{"compound": "FeCoPt3PdNi2", "space_group": "Pmm2, #25", "system": "1 + 1 superlattice", "method": "DFT (PBE)", "average distance from Co to its 12 nearest neighbors [Å]": 2.711}